Calculated properties

Mg2ZnSiO5 [Cmme] was studied in SevenNet-l3i5 (machine-learned potential) (remark: doubtful: the cell and its end members may not have kept one structure), where its ΔE_mix vs. P4/nmm Zn3SiO5 and P4/nmm Mg3SiO5 equals 1.975 meV per atom.

Within rigid-ion Morse (force field), Mg5ZnSi2O10 [No. 12] (remark: doubtful: the cell and its end members may not have kept one structure) is found to have a ΔE_mix vs. P4/nmm Zn3SiO5 and P4/nmm Mg3SiO5 of 3.153 meV per atom.